DFT results

Q: What does r²SCAN+rVV10 give for one H2 molecule in LaAlO3 in non-crystalline form (at one cell's bottleneck, in a ring of 2 Al, 4 La and 6 O atoms, centred 1.61 Å from the nearest atom of the undisturbed glass, closest contact H to O 1.61 Å) (remark: a learned potential made the glass; bonds of the glass change; for the intact gas, which may also react with the glass)?
A: The jump length across the barrier is 1.3 Å, the largest shift in position of a glass atom from before to after the hop is 1.1 Å, the migration energy Em for that individual jump from its shallower side, computed with coarser settings is 0.04 eV and the saddle-point energy of that single hop relative to its lower-energy endpoint (lower-precision settings) is 0.40 eV.

Task: estimate the PBEsol ΔSCF on r²SCAN+rVV10 geometries result for a Si atom (in ClH2Si; bonded to 2 H and Cl, and to O of the surface) of the adsorbed product of the step O-H* + SiH2Cl2 → O-SiH2Cl* + HCl on OH-terminated anatase TiO2(001) (4.7 terminal OH nm⁻²) (coverage 0.78 per nm²) (remark: its lab check passed, but had no case like this; the real surface's full reconstruction is left out; the product may have lower forms).
Answer: EB(Si 2p3/2) (adsorbate-free surface E_vac = 0, calibrated to one experimental line) 107.17 eV

Q: What does harmonic transition-state theory on optB88-vdW//rev-vdW-DF2 give for the surface reaction SiF3N(CH3)2* → SiF2N(CH3)2* + F* over ZrSi2(021), Si-terminated, axes c < a < b (remark: the same calculation in rev-vdW-DF2 missed its lab check on barriers)?
A: The decadic logarithm of the forward rate coefficient in s⁻¹ at 200 °C is 7.9, the decadic logarithm of the forward rate coefficient in s⁻¹ at 300 °C is 8.7, the decadic logarithm of the forward rate coefficient in s⁻¹ at 400 °C is 9.2, the log10 of the reverse rate constant in s⁻¹ at 300 °C, per site at unit coverages is 3.0 and the log10 of the reaction probability per incident gas molecule at 300 °C is -3.0.

Q: What does HISS give for an O vacancy near the interface of SiO2 on GaN(1-100) (3.9 Å into the amorphous SiO2 from interface 1, at a site bonded to 2 Si, Fermi level at the VBM of GaN, against O2 molecules) (remark: one site in one model; not checked against measurements)?
A: The ΔHf (q = +2) is 2.82 eV, the ΔHf (q = +1) is 4.70 eV and the ΔHf (q = 0) is 5.46 eV.

Task: estimate the r²SCAN ΔSCF on r²SCAN+rVV10 geometries result for an F atom (bonded to C, and to Hf of the surface) of intact adsorbed CH3F on amorphous HfO2 with 6.7 OH per nm² (coverage 0.84 per nm²) (remark: not checked against measurements; one small patch, and a learned potential made the glass).
Answer: F 1s binding energy shift relative to F bonded to C in gas-phase CH3F -0.58 eV, F 1s CLS in the initial-state approximation, relative to F bonded to C in isolated CH3F molecules 1.31 eV and final-state contribution to the F 1s core-level shift relative to F bonded to C in gas-phase CH3F -1.89 eV

Q: What does r²SCAN+rVV10 give for the band of the wag of NH2 bonded to Hf and Si (mixed with the Si-N stretch of NH bonded to Hf and Si; the higher in wavenumber of 2 such; 2 modes per cell) at the reacting site after the step N-H* + N-HfCl3* → (N)2HfCl2* + HCl (earlier: HfCl4 binds at N-H and loses Cl as HCl) on β-Si3N4(0001) functionalized with NH2 at 6.0/nm² and NH at 6.0/nm² (1.5 nm² cell) (remark: not checked against measurements; the product may have lower forms)?
A: The absolute IR intensity A per cell (E-field perpendicular to the surface) is 110 km/mol.

Q: What does B3LYP-D4/C-PCM give for the first intermediate in the aqueous acid hydrolysis of the Si-N bond of Si(NH2)3-NH2 (a cluster model of silicon nitride) with H3O⁺ (6 further explicit waters, etchant at 1 mol/L, associative path; at this point: adduct)?
A: The d(Si–N) for the bond to the leaving group is 1.957 Å, the Si–O bond distance (new bond) is 1.898 Å and the angle θ between the newly formed bond and the bond to the leaving group (LG) is 179 deg.

Task: estimate the HSE06 on r²SCAN geometries result for In-site As at the 30° P-core Shockley partial in cubic InP (F-43m, cubic) (Burgers vector 1/6⟨112⟩, line along ⟨110⟩, glide plane (111), core structure: glide set, with its core atoms paired along the line, one defect per 16.7 Å of line) (remark: the same calculation in r2SCAN missed its lab check in Si).
Answer: dislocation binding energy with the Fermi level at the middle of the band gap, positive if attractive, defect charge +1 in the bulk and 0 at the dislocation core 0.70 eV, Eb to the dislocation (q = +1, Eb > 0 attractive) 0.20 eV and Eb to the dislocation (q = 0, Eb > 0 attractive) 0.93 eV

Task: estimate the LDA on rescaled PBEsol geometries result for the (597) surface of NiSi2 (fluorite structure, unreconstructed, terrace ending in a whole Si-Ni-Si layer, vicinal to (111), third lowest-energy edge termination in PBEsol at midway chemical potentials, whose least coordinated atom is Ni with 4 neighbours, with 1 fewer Si atom per period than the crystal and its terraces would have) (remark: not checked against measurements).
Answer: surface energy (chemical potentials midway between the pure elements' limits) 1.51 J/m^2

Q: What does transition-state theory on r²SCAN+rVV10 give for the reaction O-SnMe(NMe2)2* + H2O → O-SnMe(NMe2)(OH)* + HNMe2 (co-reactant's ligand exchange; following O-H* + SnMe(NMe2)3 → O-SnMe(NMe2)2* + HNMe2; the grafted Sn is bonded to one O and one OH of the surface) on hydroxylated β-Ga2O3(010) with 5.8 terminal and 5.8 bridging OH/nm² (1.37 nm² cell) (remark: this method missed its lab check on barriers; a higher saddle may lie on the way; the barrier may be largely the molecule's release from another site)?
A: The log10 of the rate constant in s⁻¹ from the adsorbed state at 300 °C is 5.8 and the log10 of the rate constant in s⁻¹ from the adsorbed state at 400 °C is 6.7.

Q: What does LAK on r²SCAN geometries give for an O atom (bonded to 2 Ga and 2 Zn; to 2 Ga and 1 Zn without the defect; 3.16 Å from the defect) at an O vacancy holding one H (charge -1; as H on metal; the missing O was bonded to 2 In and 2 Zn; nearest metals In at 2.0 Å, Zn at 2.0 Å, In at 2.1 Å, Zn at 2.3 Å and Ga at 3.4 Å) in amorphous In-Ga-Zn oxide (In:Ga:Zn = 2:1:2) (remark: such values missed their lab check; a learned potential made the glass; it may ionize in a larger cell; metals trap two of the electrons, and in HSE06 such forms are almost never as stable as charge +1)?
A: The ¹⁷O C_Q is 3.44 MHz.

Task: estimate the r²SCAN result for diffusion of the Ti vacancy along the coincidence interface of C54 TiSi2(001) with Si-terminated 3C-SiC(111) (matched at 3:7 surface cells, rotated by 10.7°, SiC strained by 1.6% and 1%, with a the shortest axis and c the longest) (remark: this method missed its lab check; an idealized interface).
Answer: barrier height for diffusive migration along [110] 2.77 eV, migration energy in the plane, orthogonal to [110] 2.06 eV, excess migration barrier over bulk for the easiest direction -1.78 eV and migration barrier in the easiest direction minus the bulk's, plus the segregation energy -3.95 eV

Q: What does harmonic transition-state theory on optB88-vdW//rev-vdW-DF2 give for the reaction HI* → H* + I* on Rh(111) precovered with 1.9 (MeCp) per nm² (1.57 nm² cell) (remark: the same calculation in rev-vdW-DF2 missed its lab check on clean surfaces' barriers; a bond is so stretched that an adsorbate may be little more than its pieces; includes a transfer of charge that depends on the cell, and is probably overstated; the saddle is mainly another motion than the bond's breaking)?
A: The decadic logarithm of the forward rate coefficient in s⁻¹ at 200 °C is 10.9, the decadic logarithm of the forward rate coefficient in s⁻¹ at 300 °C is 11.2 and the decadic logarithm of the forward rate coefficient in s⁻¹ at 400 °C is 11.4.

Q: What does LC-ωPBE-D3(BJ)/SMD//B3LYP-D4 give for the aqueous oxidation of the Si-Ge bond in Si(GeH3)2(OH)-GeH3, a cluster model of SiGe, by peracetic acid with HF (3 further explicit waters, etchant at 1 mol/L, its parts already together, multistep oxidation) (remark: this method missed its lab check)?
A: The G(reactant complex) − G(separated reactants) at 25 °C is 14.3 kJ/mol, the activation free energy ΔG‡ from the isolated reactants to TS1 at 25 °C (H transfer with formation of the Si-O bond) is 80.9 kJ/mol, the ΔG(separated reactants → intermediate adduct) at 25 °C is 80.9 kJ/mol, the ΔG_rel(TS2) vs. separated reactants, Ge-O making, Si-Ge and O-O breaking, 2 H transfers, 25 °C is 100.6 kJ/mol and the Gibbs free energy of the product complex relative to the separated reactants at 25 °C is -432.5 kJ/mol.

Task: estimate the PBEsol on HSE06 geometries result for gold incorporated on the aluminum sublattice in wurtzite AlN (charge +2, spin 1, about C3v symmetry).
Answer: N↑ − N↓ summed over all Al atoms 0.09 electrons, N↑ − N↓ summed over all Au atoms 0.44 electrons and N↑ − N↓ summed over all N atoms 1.48 electrons

Task: estimate the HSE06 ΔSCF result for a Ga atom (bonded to 1 O at 1.82 Å and 2 As at 2.37 to 2.38 Å; 0.0 Å from the defect's centre; 0.9 Å into the GaAs from the interface) at a Ga dangling bond (backed by two As and one O) (charge +1; 0.9 Å into the GaAs from the interface) in a stack of Al2O3/Ga-terminated GaAs(001) (remark: atoms' shifts narrowly missed their lab check; one small model of the interface).
Answer: ΔEB(Ga 2p) with respect to the mean EB inside the GaAs without the defect 1.22 eV